Computed values

We ran DFT (PBEsol) on AuIn2SbTe2 (I-4m2, #119) (at the lattice parameters of AgIn2SbTe2) and found that its theoretical VBM–CBM gap is 0.00 eV.